Computed values

## monoclinic Ga2O3, boron incorporated on the gallium sublattice, tetrahedral Ga site, neutral, B relaxed off the site, 1e20 defects/cm³
r2SCAN + T-matrix and Boltzmann transport results
remark: this method missed its lab check; the longest shear waves are probably too slow
average inverse relaxation time for phonon-defect scattering at 1 THz (force-constant change ΔK only): 0.31 ns⁻¹

## zinc blende SiC, calcium incorporated on the silicon sublattice, charge -1, 1 unpaired electron, no free-carrier scattering, 1e20 defects/cm³
PBEsol (partly with r2SCAN force constants) + T-matrix and Boltzmann transport results
remark: the same calculation in r2SCAN missed its lab check on dopants that give free carriers; the defect's scattering is probably a little low; leaves out scattering by the defect's spin or reorientation; from a small supercell, whose images affect the defect strongly; sensitive to a small gap between the defect's levels
average inverse relaxation time for phonon-defect scattering at 2 THz (force-constant change ΔK only): 2.9 ns⁻¹
average inverse relaxation time for phonon-defect scattering at 3 THz (force-constant change ΔK only): 350 ns⁻¹
average inverse relaxation time for phonon-defect scattering at 4 THz (force-constant change ΔK only): 37 ns⁻¹
average inverse relaxation time for phonon-defect scattering at 6 THz (force-constant change ΔK only): 200 ns⁻¹
average inverse relaxation time for phonon-defect scattering at 8 THz (force-constant change ΔK only): 120 ns⁻¹
average inverse relaxation time for phonon-defect scattering at 12 THz (force-constant change ΔK only): 61 ns⁻¹

## zinc blende BP, lithium at an interstitial site, charge +1, no free-carrier scattering, 1e20 defects/cm³
HSE06 (partly with r2SCAN force constants) + T-matrix and Boltzmann transport results
remark: the same calculation in r2SCAN missed its lab check on dopants that give free carriers
average inverse relaxation time for phonon-defect scattering at 1.5 THz (force-constant change ΔK only): 0.0056 ns⁻¹
average inverse relaxation time for phonon-defect scattering at 2 THz (force-constant change ΔK only): 0.018 ns⁻¹
average inverse relaxation time for phonon-defect scattering at 3 THz (force-constant change ΔK only): 0.10 ns⁻¹
average inverse relaxation time for phonon-defect scattering at 4 THz (force-constant change ΔK only): 0.35 ns⁻¹
average inverse relaxation time for phonon-defect scattering at 6 THz (force-constant change ΔK only): 3.2 ns⁻¹
average inverse relaxation time for phonon-defect scattering at 8 THz (force-constant change ΔK only): 25 ns⁻¹

## cubic diamond (C), yttrium at a substitutional site, neutral, 1 unpaired electron, 1e20 defects/cm³
PBEsol (partly with r2SCAN force constants) + T-matrix and Boltzmann transport results
remark: the same calculation in r2SCAN missed its lab check; leaves out scattering by the defect's spin or reorientation; from a small supercell, whose images affect the defect strongly; rough, as an atom is too loosely held to be harmonic; rough, as its distortion may be an artifact of one k-point
average inverse relaxation time for phonon-defect scattering at 4 THz (force-constant change ΔK only): 32 ns⁻¹
average inverse relaxation time for phonon-defect scattering at 6 THz (force-constant change ΔK only): 71 ns⁻¹
average inverse relaxation time for phonon-defect scattering at 8 THz (force-constant change ΔK only): 97 ns⁻¹
average inverse relaxation time for phonon-defect scattering at 12 THz (force-constant change ΔK only): 160 ns⁻¹
average inverse relaxation time for phonon-defect scattering at 16 THz (force-constant change ΔK only): 180 ns⁻¹
average inverse relaxation time for phonon-defect scattering at 24 THz (force-constant change ΔK only): 140 ns⁻¹

## beta-Si3N4 [P63/m], lanthanum incorporated on the silicon sublattice, charge -1, La relaxed off the site, like an interstitial beside a vacancy, no free-carrier scattering, 1e20 defects/cm³
PBEsol (partly with r2SCAN force constants) + T-matrix and Boltzmann transport results
remark: the same calculation in r2SCAN missed its lab check on dopants that give free carriers; the defect's scattering is probably a little low; this method makes the pure crystal's conductivity far too high
average inverse relaxation time for phonon-defect scattering at 2 THz (force-constant change ΔK only): 3.3 ns⁻¹
average inverse relaxation time for phonon-defect scattering at 3 THz (force-constant change ΔK only): 34 ns⁻¹
average inverse relaxation time for phonon-defect scattering at 4 THz (force-constant change ΔK only): 110 ns⁻¹
average inverse relaxation time for phonon-defect scattering at 6 THz (force-constant change ΔK only): 200 ns⁻¹
average inverse relaxation time for phonon-defect scattering at 8 THz (force-constant change ΔK only): 240 ns⁻¹
average inverse relaxation time for phonon-defect scattering at 12 THz (force-constant change ΔK only): 200 ns⁻¹

## α-Al2O3 [R-3c], manganese incorporated on the aluminum sublattice, charge +1, 3 unpaired electrons, no free-carrier scattering, 1e20 defects/cm³
PBEsol (partly with r2SCAN force constants) + T-matrix and Boltzmann transport results
remark: the same calculation in r2SCAN missed its lab check on dopants that give free carriers; the defect's scattering is probably a little low; leaves out scattering by the defect's spin or reorientation
average inverse relaxation time for phonon-defect scattering at 2 THz (force-constant change ΔK only): 0.070 ns⁻¹
average inverse relaxation time for phonon-defect scattering at 3 THz (force-constant change ΔK only): 0.41 ns⁻¹
average inverse relaxation time for phonon-defect scattering at 4 THz (force-constant change ΔK only): 1.4 ns⁻¹
average inverse relaxation time for phonon-defect scattering at 6 THz (force-constant change ΔK only): 9.4 ns⁻¹
average inverse relaxation time for phonon-defect scattering at 8 THz (force-constant change ΔK only): 24 ns⁻¹
average inverse relaxation time for phonon-defect scattering at 12 THz (force-constant change ΔK only): 65 ns⁻¹

## B1 MgO, sulfur incorporated on the oxygen sublattice, neutral, 1e20 defects/cm³
PBEsol (partly with r2SCAN force constants) + T-matrix and Boltzmann transport results
remark: the same calculation in r2SCAN missed its lab check
average inverse relaxation time for phonon-defect scattering at 2 THz (force-constant change ΔK only): 0.13 ns⁻¹
average inverse relaxation time for phonon-defect scattering at 3 THz (force-constant change ΔK only): 0.89 ns⁻¹
average inverse relaxation time for phonon-defect scattering at 4 THz (force-constant change ΔK only): 4.0 ns⁻¹
average inverse relaxation time for phonon-defect scattering at 6 THz (force-constant change ΔK only): 56 ns⁻¹
average inverse relaxation time for phonon-defect scattering at 8 THz (force-constant change ΔK only): 180 ns⁻¹
average inverse relaxation time for phonon-defect scattering at 12 THz (force-constant change ΔK only): 190 ns⁻¹